Calculated properties

Q: What does PBEsol give for Ni₁₂Co₈Mg₃B₆ [Fm3̄m, cubic]?
A: The density is 7.66 g/cm³ and the states at Fermi level is 0.97 per eV per atom.

Q: What does r2SCAN+U give for CrCs₂O₃ [Cmcm, orthorhombic]?
A: The density is 4.52 g/cm³ and the energy above competing phases is 47 meV/atom.

Q: What does PBE give for Be2SiC2 [P63mc]?
A: The density is 2.74 g/cm³, the energy above competing phases is 123 meV/atom and the cohesive energy is 5.65 eV/atom.

Task: estimate the r2SCAN+D4 result for GaAgP₂Se₆ [P3̄1c, trigonal].
Answer: density 4.99 g/cm³ and energy above competing phases 10 meV/atom
Experimentally, GaAgP2Se6 (β, trigonal) has a density of 5.05 g/cm³ (calculated from lattice parameters, X-ray density).

Q: What does r2SCAN+D3 give for YOBr [Pmmn, orthorhombic]?
A: The density is 4.30 g/cm³ and the energy above competing phases is 80 meV/atom.

Task: estimate the r2SCAN+U result for Mn₅Pb₂Sr₃O₁₅ [R3̄, rhombohedral].
Answer: density 5.72 g/cm³ and energy above competing phases 93 meV/atom

Q: What does r2SCAN+rVV10 give for Pd(NO3)2 [P21/c]?
A: The density is 3.63 g/cm³, the energy above competing phases is -32 meV/atom and the cohesive energy is 3.81 eV/atom.

Q: What does r2SCAN give for Ni₇Mg [Fm3̄m, cubic]?
A: The density is 8.18 g/cm³, the energy above competing phases is 65 meV/atom, the cohesive energy is 4.28 eV/atom and the states at Fermi level is 0.96 per eV per atom.

Q: What does r2SCAN give for Fe₇MnN [I4̄m2, tetragonal]?
A: The density is 7.39 g/cm³, the energy above competing phases is 117 meV/atom, the cohesive energy is 4.53 eV/atom and the states at Fermi level is 0.58 per eV per atom.

Task: estimate the r2SCAN+U result for LiFeP2O7 [P21].
Answer: density 3.05 g/cm³ and energy above competing phases -26 meV/atom

Task: estimate the r2SCAN+U result for TlMnO3 [Pnma].
Answer: density 8.95 g/cm³ and states at Fermi level 0.135 per eV per atom

Q: What does r2SCAN+rVV10 give for KTcAs [P4/nmm]?
A: The density is 5.04 g/cm³, the energy above competing phases is 89 meV/atom, the cohesive energy is 3.85 eV/atom and the states at Fermi level is 0.32 per eV per atom.

Task: estimate the PBE result for Ni2BeB2 [Cmmm].
Answer: density 6.01 g/cm³, energy above competing phases 78 meV/atom, cohesive energy 5.36 eV/atom and states at Fermi level 0.30 per eV per atom

Q: What does r2SCAN give for scheelite TmLiF₄?
A: The density is 6.12 g/cm³ and the energy above competing phases is -21 meV/atom.

Q: What does r2SCAN give for Zr₂MnN₃ [Immm, orthorhombic]?
A: The density is 6.98 g/cm³, the energy above competing phases is 65 meV/atom, the cohesive energy is 6.28 eV/atom and the states at Fermi level is 0.28 per eV per atom.

Task: estimate the PBE result for Zn₄Th [I4/mmm, tetragonal].
Answer: density 8.67 g/cm³, energy above competing phases -22 meV/atom, cohesive energy 2.43 eV/atom and states at Fermi level 0.51 per eV per atom

Q: What does r2SCAN give for ThInNa₃O₅ [Cm, monoclinic]?
A: The density is 6.02 g/cm³, the energy above competing phases is 67 meV/atom and the cohesive energy is 4.96 eV/atom.

Task: estimate the PBEsol result for Ba(OH)Cl·2H2O [P4/nmm].
Answer: density 3.20 g/cm³

Q: What does r2SCAN+D4 give for TeClF₅ [P1, triclinic]?
A: The density is 3.49 g/cm³.

Task: estimate the r2SCAN result for NiCo₃Fe₄ [R3̄m, rhombohedral].
Answer: density 8.31 g/cm³, energy above competing phases 48 meV/atom, cohesive energy 4.83 eV/atom and states at Fermi level 1.02 per eV per atom

Task: estimate the PBE result for IrMn₃Y₂Si₄ [C2/m, monoclinic].
Answer: density 6.75 g/cm³, energy above competing phases 8 meV/atom, cohesive energy 5.30 eV/atom and states at Fermi level 0.53 per eV per atom

Q: What does r2SCAN give for FeCeSiH [P4/nmm, tetragonal]?
A: The density is 6.02 g/cm³, the cohesive energy is 4.47 eV/atom and the states at Fermi level is 0.58 per eV per atom.

Q: What does r2SCAN+rVV10 give for ZnNiS2 [Pc]?
A: The density is 4.29 g/cm³ and the cohesive energy is 3.81 eV/atom.

Q: What does r2SCAN give for Cd₃La₂As₄ [P3m1, trigonal]?
A: The density is 6.22 g/cm³, the energy above competing phases is -1 meV/atom and the cohesive energy is 3.45 eV/atom.

Q: What does PBE give for W₂Ta [Fd3̄m, cubic]?
A: The density is 17.34 g/cm³, the energy above competing phases is 140 meV/atom, the cohesive energy is 8.25 eV/atom and the states at Fermi level is 0.88 per eV per atom.

Task: estimate the r2SCAN result for BiLu₂LaO₆ [P2₁/m, monoclinic].
Answer: density 9.06 g/cm³ and cohesive energy 6.34 eV/atom

Q: What does r2SCAN+U give for ReMnI₂Cl₄ [C2, monoclinic]?
A: The density is 4.27 g/cm³ and the energy above competing phases is 37 meV/atom.

Task: estimate the PBE result for VCaCs₂I₆ [Fm3̄m, cubic].
Answer: density 4.33 g/cm³, energy above competing phases 62 meV/atom and cohesive energy 2.88 eV/atom

Task: estimate the PBE result for LaTaO₆Te [P2₁/m, monoclinic].
Answer: density 5.43 g/cm³, energy above competing phases 63 meV/atom and cohesive energy 6.16 eV/atom

Task: estimate the r2SCAN+rVV10 result for AuRbBr₃ [C2/m, monoclinic].
Answer: density 5.33 g/cm³, energy above competing phases -6 meV/atom and cohesive energy 2.78 eV/atom

Task: estimate the r2SCAN result for KAsF₆ [R3̄, rhombohedral].
Answer: density 3.43 g/cm³, energy above competing phases -243 meV/atom and cohesive energy 3.77 eV/atom

Q: What does PBEsol give for Li₂I₂O₈ [P1, triclinic]?
A: The density is 3.59 g/cm³.